Calculations on Au6Zn (P4/mmm) with r2SCAN meta-GGA yield a nearest neighbours (Au–Au) of 2.81 Å and a nearest neighbours (Au–Zn) of 2.82 Å.